Computed values

clean Ru(0001) surface, reaction [C3H8N]* + HfCp(NMe2)3 → NMe2* + [C3H8N]Hf(C5H5)(NMe2)2* (HfCp(NMe2)3 = (cyclopentadienyl)tris(dimethylamido)hafnium) at a full inhibitor layer of trimethylamine (bound by NMe3 → C3H8N* + ½ H2; 3.2 per nm²), less one molecule per cell,, 1.57 nm² supercell, gas pressure 10 Pa; transition-state theory on rev-vdW-DF2//r2SCAN+rVV10 (remark: not checked against measurements; a product has no bond to the surface, and might desorb; an unconfirmed saddle; the product can fall back, so it assumes a further step that takes 1 s; with estimated vibrations); log10 of the net rate per site in s⁻¹ at 150 °C, for this reaction in the absence of competing ones -19.6; log10 of the net rate per site in s⁻¹ at 250 °C, for this reaction in the absence of competing ones -19.7; log10 of the net rate per site in s⁻¹ at 350 °C, for this reaction in the absence of competing ones -19.8
amorphous TiO2 with 4.1 OH per nm², reaction O-H* + HfCl4 → O-HfCl3* + HCl at a full inhibitor layer of butylphosphonic acid (bound by BuPO3H2 + OH* → PC4H10O3* + H2O; 3.4 per nm²), 1.46 nm² cell, gas at 10 Pa; transition-state theory on r2SCAN+rVV10 (remark: not checked against measurements; a surface atom is drawn up, over an unknown barrier; from a constrained structure, not a true saddle; one patch of a glass that a learned potential made; other bonds change too; with estimated vibrations); log10 of the net rate per site in s⁻¹ at 150 °C, for this reaction in the absence of competing ones -26.0; log10 of the net rate per site in s⁻¹ at 250 °C, for this reaction in the absence of competing ones -18.6; log10 of the net rate per site in s⁻¹ at 350 °C, for this reaction in the absence of competing ones -13.8
amorphous Al$_{2}$O$_{3}$ with 7.2 OH/nm², reaction [C2H2N3]* + Mo(CO)6 → [C2H2N3]Mo(CO)5* + CO at a full inhibitor layer of 1,2,4-triazole (bound by triazole + OH* → C2H2N3* + H2O; 2.7 per nm²), 1.11 nm² supercell, gas pressure 10 Pa; transition-state theory on r2SCAN+rVV10 (remark: not checked against measurements; an unconfirmed saddle; one patch of a glass that a learned potential made; the slab has a lower form; with estimated vibrations); log10 of the net rate per site in s⁻¹ at 150 °C, for this reaction in the absence of competing ones -11.2; log10 of the net rate per site in s⁻¹ at 250 °C, for this reaction in the absence of competing ones -9.0; log10 of the net rate per site in s⁻¹ at 350 °C, for this reaction in the absence of competing ones -7.5
β-Si3N4(0001) with 6.0 OH and 6.0 NH per nm², reaction C3H9Si* + H2O → C3H10OSi + H* at a full inhibitor layer of (dimethylamino)trimethylsilane (bound by SiMe3(NMe2) + H* → SiC3H9* + C2H7N; 2.0 per nm²), 1.50 nm² cell, gas at 10 Pa; transition-state theory on HSE06-D3(BJ)//r2SCAN+rVV10 (remark: r2SCAN+rVV10 missed its lab check on layers' densities and losses; the slab has a lower form); log10 of the net rate per site in s⁻¹ at 150 °C, for this reaction in the absence of competing ones -14.6; log10 of the net rate per site in s⁻¹ at 250 °C, for this reaction in the absence of competing ones -11.7; log10 of the net rate per site in s⁻¹ at 350 °C, for this reaction in the absence of competing ones -9.8; log10 of the net rate per site in s⁻¹ at 450 °C, for this reaction in the absence of competing ones -8.4
dried amorphous SiO2, with strained, exposed Si and 1.4 free OH per nm², reaction B2H6 → B2H5* + H* (in which further bonds part too, opening one of the surface's Si-O bonds), 1.45 nm² cell, gas at 10 Pa; transition-state theory on r2SCAN+rVV10 (remark: this method missed its lab check on sticking probabilities; one patch of a glass that a learned potential made; other bonds change too; the product can fall back, so it assumes a further step that takes 1 s; the slab has a lower form); log10 of the net rate per site in s⁻¹ at 150 °C, for this reaction in the absence of competing ones -1.6; log10 of the net rate per site in s⁻¹ at 250 °C, for this reaction in the absence of competing ones -1.1; log10 of the net rate per site in s⁻¹ at 350 °C, for this reaction in the absence of competing ones -0.8; log10 of the net rate per site in s⁻¹ at 450 °C, for this reaction in the absence of competing ones -1.9
bare TiN(100) slab, reaction MoF6 → MoF6* (between the inhibitors) at a full inhibitor layer of bis(dimethylamino)dimethylsilane (bound by SiMe2(NMe2)2 → SiC4H12N* + C2H6N*; 1.1 per nm²), less one molecule per cell,, 1.78 nm² supercell, gas pressure 10 Pa; transition-state theory on r2SCAN+rVV10 (remark: not checked against measurements; a lower path may exist; from a constrained structure, not a true saddle; the top may be a constrained point on the way into the layer; with estimated vibrations); log10 of the net rate per site in s⁻¹ at 250 °C, for this reaction in the absence of competing ones -25.7; log10 of the net rate per site in s⁻¹ at 400 °C, for this reaction in the absence of competing ones -16.7; log10 of the net rate per site in s⁻¹ at 550 °C, for this reaction in the absence of competing ones -11.0
clean Mo(110) surface, reaction [C2H5S]* + MoCl5 → Cl* + [C2H5S]MoCl4 at a full inhibitor layer of ethanethiol (bound by EtSH → C2H5S* + ½ H2; 5.9 per nm²), 1.54 nm² supercell, gas pressure 10 Pa; transition-state theory on r2SCAN+rVV10 (remark: not checked against measurements; each molecule is taken to wait as the bound ion; from a constrained structure, not a true saddle; the adsorbed precursor is ionized, so this holds only at about one per cell; the products lie above the transition state; the top may be a constrained point on the way into the layer; with estimated vibrations); log10 of the net rate per site in s⁻¹ at 250 °C, for this reaction in the absence of competing ones -4.9; log10 of the net rate per site in s⁻¹ at 400 °C, for this reaction in the absence of competing ones -0.3; log10 of the net rate per site in s⁻¹ at 550 °C, for this reaction in the absence of competing ones 2.1
clean Cu(111) surface, reaction HfCp(NMe2)3 → Hf(C5H5)(NMe2)2* + NMe2* (HfCp(NMe2)3 = (cyclopentadienyl)tris(dimethylamido)hafnium) at a full inhibitor layer of methanesulfonic acid (bound by MeSO3H → CH3SO3* + ½ H2; 5.4 per nm²), 1.48 nm² supercell, gas pressure 10 Pa; transition-state theory on optB88-vdW//r2SCAN+rVV10 (remark: not checked against measurements; a lower path may exist; a surface atom is drawn up, over an unknown barrier; an inhibitor lifts off the surface, over an unknown barrier; an unconfirmed saddle; includes a rearrangement of the surface; the inhibitors move aside, over an unknown barrier; the product can fall back, so it assumes a further step that takes 1 s; the reference layer relaxed to a lower form; with estimated vibrations); log10 of the net rate per site in s⁻¹ at 150 °C, for this reaction in the absence of competing ones -16.4; log10 of the net rate per site in s⁻¹ at 250 °C, for this reaction in the absence of competing ones -16.5; log10 of the net rate per site in s⁻¹ at 350 °C, for this reaction in the absence of competing ones -16.6
clean W(110) surface, reaction HfCl4 → HfCl3* + Cl* at a full inhibitor layer of trimethoxy(phenyl)silane (bound by SiPh(OMe)3 → SiC9H13O3* + ½ H2; 1.3 per nm²), less one molecule per cell,, 1.48 nm² supercell, gas pressure 10 Pa; transition-state theory on rev-vdW-DF2//r2SCAN+rVV10 (remark: not checked against measurements; the product can fall back, so it assumes a further step that takes 1 s; with estimated vibrations); log10 of the net rate per site in s⁻¹ at 150 °C, for this reaction in the absence of competing ones 0.4; log10 of the net rate per site in s⁻¹ at 250 °C, for this reaction in the absence of competing ones 0.4; log10 of the net rate per site in s⁻¹ at 350 °C, for this reaction in the absence of competing ones 0.4
amorphous Ta$_{2}$O$_{5}$ with 4.7 OH/nm², reaction MoO2Br2 → MoO2Br* + Br*, 1.27 nm² supercell, gas pressure 10 Pa; transition-state theory on optB88-vdW//r2SCAN+rVV10 (remark: r2SCAN+rVV10 missed its lab check on sticking probabilities; a higher saddle may lie on the way; includes a surface proton's move; one patch of a glass that a learned potential made; other bonds change too; the product can fall back, so it assumes a further step that takes 1 s; the saddle may be that of another motion; the slab has a lower form; with estimated vibrations); log10 of the net rate per site in s⁻¹ at 150 °C, for this reaction in the absence of competing ones 4.2; log10 of the net rate per site in s⁻¹ at 250 °C, for this reaction in the absence of competing ones 3.9; log10 of the net rate per site in s⁻¹ at 350 °C, for this reaction in the absence of competing ones 1.3; log10 of the net rate per site in s⁻¹ at 450 °C, for this reaction in the absence of competing ones -0.9
amorphous HfO$_{2}$ with 6.7 OH/nm², reaction O-H* + MoCl5 → O-MoCl4* + HCl at a full inhibitor layer of butanethiol (bound by BuSH + OH* → C4H9S* + H2O; 3.3 per nm²), 1.19 nm² supercell, gas pressure 10 Pa; transition-state theory on r2SCAN+rVV10 (remark: not checked against measurements; from a constrained structure, not a true saddle; one patch of a glass that a learned potential made; the products lie above the transition state; with estimated vibrations); log10 of the net rate per site in s⁻¹ at 250 °C, for this reaction in the absence of competing ones -3.1; log10 of the net rate per site in s⁻¹ at 400 °C, for this reaction in the absence of competing ones -2.5; log10 of the net rate per site in s⁻¹ at 550 °C, for this reaction in the absence of competing ones -2.4
clean C54-TiSi$_{2}$(001) surface, reaction [CH3O]* + Hf(NMe2)4 → NMe2* + [CH3O]Hf(NMe2)3 (Hf(NMe2)4 = tetrakis(dimethylamido)hafnium) at a full inhibitor layer of trimethoxy(propyl)silane (bound by Si(nPr)(OMe)3 → SiC5H13O2* + CH3O*; 1.3 per nm²), 1.57 nm² supercell, gas pressure 10 Pa; transition-state theory on r2SCAN+rVV10 (remark: not checked against measurements; a higher saddle may lie on the way; an unconfirmed saddle; the separated products may be too high; the slab has a lower form; with estimated vibrations); log10 of the net rate per site in s⁻¹ at 150 °C, for this reaction in the absence of competing ones -12.1; log10 of the net rate per site in s⁻¹ at 250 °C, for this reaction in the absence of competing ones -11.1; log10 of the net rate per site in s⁻¹ at 350 °C, for this reaction in the absence of competing ones -10.5
Ge(100)-2×1:H, with a single H on every dimer atom, reaction Ge-H* + Ge2H6 → Ge-GeH2(GeH3)* + H2, 1.28 nm² supercell, gas pressure 10 Pa; transition-state theory on ωB97M-V//r2SCAN+rVV10 (remark: r2SCAN+rVV10 missed its lab check on sticking probabilities; a lower path may exist); log10 of the net rate per site in s⁻¹ at 150 °C, for this reaction in the absence of competing ones -20.2; log10 of the net rate per site in s⁻¹ at 250 °C, for this reaction in the absence of competing ones -16.3; log10 of the net rate per site in s⁻¹ at 350 °C, for this reaction in the absence of competing ones -13.6; log10 of the net rate per site in s⁻¹ at 450 °C, for this reaction in the absence of competing ones -11.6
AlN(0001) with 75% of the surface Al atoms bearing NH$_{2}$ and 25% bearing NH$_{3}$, reaction N-H* + Mo(MeCp)(CO)2(NO) → N-Mo(CO)2(NO)* + MeCpH (Mo(MeCp)(CO)2(NO) = dicarbonyl(methylcyclopentadienyl)(nitrosyl)molybdenum), 1.00 nm² supercell, gas pressure 10 Pa; transition-state theory on r2SCAN+rVV10 (remark: this method missed its lab check on sticking probabilities; a higher saddle may lie on the way; the polar slab has an unscreened field; with estimated vibrations); log10 of the net rate per site in s⁻¹ at 150 °C, for this reaction in the absence of competing ones -28.0; log10 of the net rate per site in s⁻¹ at 250 °C, for this reaction in the absence of competing ones -22.9; log10 of the net rate per site in s⁻¹ at 350 °C, for this reaction in the absence of competing ones -19.3; log10 of the net rate per site in s⁻¹ at 450 °C, for this reaction in the absence of competing ones -16.8